orthorhombic MgInCrS<sub>4</sub> (Imma) by derived from Berry phases for the Born charges (r2SCAN) => average In BEC 3.29 e